α-cristobalite SiO2(101) with a single-silanol density of 4.9 nm⁻², band of the O-H stretch of weakly hydrogen-bonded OH bonded to Si and Zn (one mode per cell) at the reacting site after the step Zn-O-H* + Hf(NMe2)4 → Zn-O-Hf(NMe2)3* + HNMe2 (earlier: ZnMe2 binds at O-H and loses Me as CH4, then H2O replaces the grafted group's Me with OH, releasing CH4), slab model with a cell area of 1.6 nm² by rev-vdW-DF2 (remark: the product may have lower forms) => mean internuclear distance r of the bonds taking part in the stretch 0.985 angstrom